{"formula": "CH2NC* fragmentation step giving CH2* + CN* on a NiSi(111) slab with an Ni/Si mixed termination", "xc": "r2SCAN+rVV10//rev-vdW-DF2", "remark": "not checked against measurements", "reaction energy with each species adsorbed separately [eV]": -0.40}